ScGa₃O₆ [#206] was studied in r²SCAN, where its density equals 5.57 g/cm³, its energy relative to competing phases equals 81 meV atom⁻¹ and its cohesive energy per atom equals 5.41 eV per atom.
Mn₄AlSnGe [#8] was studied in r²SCAN, where its max. atomic moment equals 3.66 μB, its saturation magnetization equals 0.00 T, its abs((N_↑ − N_↓)/(N_↑ + N_↓)) at EF equals 0.00 % and its energy change from FM to the most stable non-FM ordering equals -14 meV per magnetic atom.
Sc₂Au₃P₄ [#8] was studied in r²SCAN+rVV10, where its mean atomic volume equals 20.9 Å3/atom.
Within r²SCAN+U, Ba₂Ni₂TeIO₁₂ [#5] is found to have a density of 5.29 g/cm³.
K₃BiO₄ [#13] was studied in r²SCAN, where its magnetization M equals 0.00 μB per atom.
TaNb3Mn8Sn4 [Pm-3m] was studied in GGA-PBEsol, where its ΔHf equals -0.04 eV per atom.
LaIn₃O₆ [#19] was studied in r²SCAN, where its ΔHf equals -2.30 eV per atom.
Within r²SCAN+rVV10, ZnNiSb₂S₅ [#14] (remark: without spin-orbit coupling) is found to have a theoretical electronic band gap of 0.05 eV.
Within r²SCAN, ZnScO2 [P3] is found to have a magnetization M of 0.01 μB per atom.
Within r²SCAN, Gd₄O₅ [#5] is found to have a mean atomic volume of 17.4 Å3/atom.
ZrNiPt [#62] was studied in r²SCAN, where its magnetization M equals 0.00 μB per atom.
Within G0W0 with spin-orbit coupling, BTe₂O₄F₃ [#7] is found to have a theoretical electronic band gap of 5.98 eV.